Calculated properties

r2SCAN+rVV10//rev-vdW-DF2 gives the reaction Ru(C2H5)Cp(CO)* → Ru(C2H5)(CO)* + (Cp)* on Ru(0001) (remark: this method puts whole depositions too far uphill) a ΔE_rxn (species adsorbed separately) of -0.74 eV. rev-vdW-DF2 predicts that the reaction CH3C(O)CC(CH2)O* + O* → CH3C(O)CC(CH)O* + OH* on the Mo(110) surface (remark: not checked against measurements) has a ΔE_rxn (species adsorbed separately) of 0.91 eV.